Simulation summary

Q: What does ωB97X-D3(BJ) give for an intermediate minimum on the potential energy surface for the gas-phase ligand exchange MoO<sub>2</sub>F<sub>2</sub> + Al(CH<sub>3</sub>)<sub>2</sub>Cl → MoO<sub>2</sub>ClF + Al(CH<sub>3</sub>)<sub>2</sub>F (singlet state, after bond formation but before bond cleavage)?
A: The entropy relative to the separated reactants at 298 K and 1 bar is -170.2 J/(mol K) and the net charge of the first reactant fragment from Hirshfeld population analysis is -0.05 e.

Task: estimate the ωB97X-D3(BJ) result for the product complex of the gas-phase silylation NbI5 + Si2H6 → Nb(SiH3)I4 + SiH3I (singlet).
Answer: entropy relative to the separated reactants at 298 K and 1 bar -158.3 J/(mol K), Nb···H separation in the additional bonding contact between the reactants 2.04 Å, Mayer bond order (MBO) of the additional Nb–H bond linking the reactants 0.34, I···Si separation in the additional bonding contact between the reactants 3.00 Å, Mayer bond order (MBO) of the additional I–Si bond linking the reactants 0.28 and net charge of the first reactant fragment from Hirshfeld population analysis 0.00 e

Task: estimate the ωB97X-D3(BJ) result for the product complex of the gas-phase silylation Cu(iPr-amd) + SiH4 → Cu(SiH3) + HiPr-amd (singlet; HiPr-amd: N,N'-diisopropylacetamidine, iPr-amd: N,N'-diisopropylacetamidinate).
Answer: entropy relative to the separated reactants at 298 K and 1 bar -136.5 J/(mol K) and net charge of the first reactant fragment from Hirshfeld population analysis 0.28 e

Q: What does ωB97X-D3(BJ) give for the pre-reaction complex of the gas-phase insertion IrCl(CO)<sub>3</sub> + SiCl<sub>2</sub> → Ir(SiCl<sub>3</sub>)(CO)<sub>3</sub> (spin multiplicity 1)?
A: The entropy relative to the separated reactants at 298 K and 1 bar is -175.9 J/(mol K) and the net charge of the first reactant fragment from Hirshfeld population analysis is -0.08 e.

Task: estimate the ωB97X-D3(BJ) result for the product complex for the gas-phase ligand-exchange reaction MoCl<sub>5</sub> + SiH(CH<sub>3</sub>)<sub>3</sub> → MoHCl<sub>4</sub> + SiCl(CH<sub>3</sub>)<sub>3</sub> (in the doublet electronic state).
Answer: entropy relative to the separated reactants at 298 K and 1 bar -163.9 J/(mol K), net charge of the first reactant fragment from Hirshfeld population analysis -0.19 e and summed atomic spin populations Σρ_spin of the reactant 1 fragment 1.02

Q: What does ωB97X-D3(BJ) give for the product complex of the gas-phase ligand exchange SnCl4 + Al(C2H5)3 → Sn(C2H5)Cl3 + Al(C2H5)2Cl (singlet)?
A: The entropy relative to the separated reactants at 298 K and 1 bar is -170.3 J/(mol K), the Cl···Al separation in the additional bonding contact between the reactants is 2.40 Å, the Mayer bond order (MBO) of the additional Cl–Al bond linking the reactants is 0.47 and the net charge of the first reactant fragment from Hirshfeld population analysis is -0.07 e.

Q: What does ωB97X-D3(BJ) give for the pre-reactive complex for gas-phase ligand exchange between AlH(CH<sub>3</sub>)<sub>2</sub> and SiH<sub>2</sub>I<sub>2</sub> to form Al(CH<sub>3</sub>)<sub>2</sub>I and SiH<sub>3</sub>I (spin multiplicity 1)?
A: The entropy relative to the separated reactants at 298 K and 1 bar is -159.5 J/(mol K) and the net charge of the first reactant fragment from Hirshfeld population analysis is -0.18 e.

Task: estimate the ωB97X-D3(BJ) result for an intermediate minimum on the potential energy surface for the gas-phase ligand exchange Rh(CH<sub>2</sub>CHCH<sub>2</sub>)(CO)<sub>2</sub> + AlH<sub>3</sub> → RhH(CO)<sub>2</sub> + AlH<sub>2</sub>(CH<sub>2</sub>CHCH<sub>2</sub>) (singlet state, after bond formation but before bond cleavage).
Answer: entropy relative to the separated reactants at 298 K and 1 bar -145.3 J/(mol K), Rh···Al separation in the additional bonding contact between the reactants 2.72 Å, Mayer bond order (MBO) of the additional Rh–Al bond linking the reactants 0.31 and net charge of the first reactant fragment from Hirshfeld population analysis 0.17 e

Task: estimate the ωB97X-D3(BJ) result for the product complex of the gas-phase protolysis Rh(acac)(cod) + N2H4 → Rh(NH2NH)(cod) + Hacac (singlet; Hacac: acetylacetone (enol), acac: acetylacetonate, cod: 1,5-cyclooctadiene).
Answer: entropy relative to the separated reactants at 298 K and 1 bar -162.1 J/(mol K) and net charge of the first reactant fragment from Hirshfeld population analysis -0.11 e

Task: estimate the ωB97X-D3(BJ) result for the pre-reactive complex for gas-phase ligand exchange between YCl<sub>3</sub> and Al(CH<sub>3</sub>)<sub>3</sub> to form Y(CH<sub>3</sub>)Cl<sub>2</sub> and Al(CH<sub>3</sub>)<sub>2</sub>Cl (spin multiplicity 1).
Answer: entropy relative to the separated reactants at 298 K and 1 bar -139.9 J/(mol K) and net charge of the first reactant fragment from Hirshfeld population analysis -0.28 e

Q: What does ωB97X-D3(BJ) (ωB97X-V for some structures) give for the reactant complex of the gas-phase reaction Ru(cymene) + Si(OH)4 → RuH(OSi(OH)3)(cymene) (triplet; second reactant: a molecular model of a silanol, in a model with no Si-H; surface modeled: silica; cymene: p-cymene)?
A: The entropy relative to the separated reactants at 298 K and 1 bar is -182.8 J/(mol K).

Task: estimate the ωB97X-D3(BJ) result for the reactant complex of the gas-phase reaction MoOF4 + Si(OH)(NH2)3 → MoO(OSi(NH2)3)F3 + HF (singlet; second reactant: a molecular model of a silanol on nitride; surface modeled: silicon nitride).
Answer: entropy relative to the separated reactants at 298 K and 1 bar -176.6 J/(mol K), Mo···N separation in the additional bonding contact between the reactants 2.40 Å, Mayer bond order (MBO) of the additional Mo–N bond linking the reactants 0.42 and net charge of the first reactant fragment from Hirshfeld population analysis -0.14 e

Task: estimate the ωB97X-D3(BJ) result for the reactant complex of the gas-phase reaction Mo(MeCp)(CO)(NO) + Si(OH)(NH2)3 → MoH(OSi(NH2)3)(MeCp)(CO)(NO) (singlet; second reactant: a molecular model of a silanol on nitride; surface modeled: silicon nitride).
Answer: entropy relative to the separated reactants at 298 K and 1 bar -204.1 J/(mol K), Mo···N separation in the additional bonding contact between the reactants 2.24 Å, Mayer bond order (MBO) of the additional Mo–N bond linking the reactants 0.44 and net charge of the first reactant fragment from Hirshfeld population analysis -0.15 e

Q: What does ωB97X-D3(BJ) give for the gas-phase association complex of HN(CH<sub>3</sub>)<sub>2</sub> and cyclo-(NHSiH<sub>2</sub>NHSiH<sub>2</sub>) preceding formation of CH<sub>3</sub>N(CH<sub>3</sub>)SiH<sub>2</sub>NHSiH<sub>2</sub>NH<sub>2</sub> (singlet; second reactant: a molecular model of a silazane ring of two Si; surface modeled: silicon nitride) (remark: a structure keeps a stray imaginary mode)?
A: The entropy relative to the separated reactants at 298 K and 1 bar is -154.9 J/(mol K).

Q: What does ωB97X-D3(BJ) give for the reactant complex of the gas-phase abstraction Ni(tmeda)Cl2 + CH3 → Ni(tmeda)Cl + CH3Cl (doublet; tmeda: tetramethylethylenediamine) (remark: spin-contaminated)?
A: The entropy relative to the separated reactants at 298 K and 1 bar is -169.3 J/(mol K), the Ni···C separation in the additional bonding contact between the reactants is 1.97 Å, the Mayer bond order (MBO) of the additional Ni–C bond linking the reactants is 0.87, the net charge of the first reactant fragment from Hirshfeld population analysis is 0.00 e and the summed atomic spin populations Σρ_spin of the reactant 1 fragment is 1.29.

Q: What does ωB97X-D3(BJ) give for the product complex for the gas-phase ligand-exchange reaction InF<sub>3</sub> + Al(CH<sub>3</sub>)<sub>3</sub> → In(CH<sub>3</sub>)F<sub>2</sub> + Al(CH<sub>3</sub>)<sub>2</sub>F (spin multiplicity 1)?
A: The entropy relative to the separated reactants at 298 K and 1 bar is -161.2 J/(mol K), the F···Al separation in the additional bonding contact between the reactants is 1.82 Å, the Mayer bond order (MBO) of the additional F–Al bond linking the reactants is 0.63 and the net charge of the first reactant fragment from Hirshfeld population analysis is -0.06 e.